Computed values

compound  system  theory  remark  result
a free-standing (101) film of 8 cation layers cut from polar orthorhombic (Pca21) Hf0.5Zr0.5O2  polar axis c, Hf and Zr in alternate planes, with 2 H2O taken up on each face per 37 Å² cell  one-shot HSE06 on r2SCAN+rVV10 orbitals and geometries  not checked against measurements; it may have no barrier to the lower form; sensitive to the arrangement of H; only metastable; the k-mesh can miss a band edge  bulk-based EA of the positively polarized surface -0.05 eV; depth of the bulk conduction band minimum below the vacuum level of the negative polar face 1.95 eV
free-standing ZrO₂ slab (parent phase: polar orthorhombic Pca21, orientation: (011), cation layers: 4)  polarization along c, per 38 Å² cell: 3 H₂O on each side, 1 H⁺ removed from the positive side and added to the negative side  HSE06 on r2SCAN+rVV10 geometries  not checked against measurements; some molecules are loosely bound and turn easily; sensitive to the arrangement of H; the k-mesh can miss a band edge  bulk-based EA of the positively polarized surface 1.43 eV